Calculated properties

hafnium(III) nitride in #194 by PET-OMAD-S (machine-learned potential) → bulk modulus 248 GPa [experiment: HfN (Fm-3m): bulk modulus 260 GPa]
L12 TaIr3 by GGA-PBE → bulk modulus 334 GPa
MgCdZnO3 in #156 by revPBE → bulk modulus 110 GPa
NbSnO4 in #13 by MACE-MPA-0 (machine-learned potential) → bulk modulus 124 GPa
TaMoN2 in #44 by MACE-MPA-0 (machine-learned potential) → bulk modulus 394 GPa
CoPt3Si4 in #107 by MACE-MPA-0 (machine-learned potential) → bulk modulus 203 GPa
In2GaSb3 in #44 by GGA-PBEsol → bulk modulus 45 GPa
CaGeS2 in #166 by SevenNet-0 (machine-learned potential) → bulk modulus 64 GPa
Zr2TiPdSi4 in Pm by PET-MAD-S 1.6 (machine-learned potential) → bulk modulus 105 GPa
lonsdaleite germanium by DFT-LDA → bulk modulus 74 GPa [experiment: Ge (phase not stated): bulk modulus 75.4 GPa (273 K, cubic, from single-crystal elastic constants)]
InScAl2N4 in #111 by PET-OMat-S (machine-learned potential) → bulk modulus 155 GPa
Sn2SiGeO8 in Cmmm by rigid-ion Morse (force field) → bulk modulus 254 GPa
InSb in F-43m, on the lattice of GaSb by PET-OMat-S+D3(BJ) (machine-learned potential) → bulk modulus 104 GPa [experiment: unstrained InSb (zincblende, F-43m): bulk modulus 47 GPa]
marcasite-type RuAs2 in Pnnm by PET-OMAD-S (machine-learned potential) → bulk modulus 149 GPa
platinum(IV) selenide in #164, in the PtS2 lattice by PBE+D3(BJ) → bulk modulus 146 GPa
cubic SrHfO3 in Pm-3m by LAK → bulk modulus 177 GPa
caustic soda in #57 by GGA-PBEsol → bulk modulus 40 GPa
TiCoNiSi6 in #156 by PET-OMat-S (machine-learned potential) → bulk modulus 135 GPa
Pb4Al2TaNbO12 in I4/mmm, on the lattice of Ba4Al2TaNbO12 by GGA-PBE → bulk modulus 138 GPa
lithium gallium disulfide in #160 by SevenNet-0 (machine-learned potential) → bulk modulus 28 GPa
TaWTiN3 in P-62c by MACE-MPA-0 (machine-learned potential) → bulk modulus 313 GPa
TaW2N3 in P-62c by MACE-MPA-0 (machine-learned potential) → bulk modulus 440 GPa
AgBeSb in P63mc by GGA-PBEsol → bulk modulus 59 GPa
CsCl-type LiPd in #221 by GGA-PBEsol → bulk modulus 87 GPa